Computed values

r2SCAN run on tetragonal Co₂InU₂(100) surface (space group P4/mbm), U termination above Co finished: tensile surface stress τ averaged over in-plane directions = 0.6 N/m
r2SCAN run on cubic AlMn₂Nb(110) surface (space group Fm3̄m), AlMn2Nb termination above AlMn2Nb finished: tensile surface stress τ averaged over in-plane directions = 0.9 N/m
r2SCAN run on triclinic Bi₃O₇V(001) surface (space group P1̄), Bi termination above O finished: tensile surface stress τ averaged over in-plane directions = 0.4 N/m
r2SCAN run on Sc4SiSe3 (space group I4/mmm), (100) surface, ending in Sc4SiSe3 over Sc4SiSe3 finished: tensile surface stress τ averaged over in-plane directions = 1.6 N/m